{"compound": "CaAg7Zn5", "space_group": "Imm2, orthorhombic", "method": "r²SCAN", "nearest-neighbour Zn–Zn distance [Å]": 2.59, "Ag–Zn nearest-neighbor distance [Å]": 2.66, "nearest-neighbour Ag–Ag distance [Å]": 2.80, "Ca–Ag nearest-neighbor distance [Å]": 3.21}